DFT results

Formula; Functional; Shortest Os–Os interatomic distance [Å]
(10-11)[1-210] STGB in hcp Os; r2SCAN meta-GGA; 2.56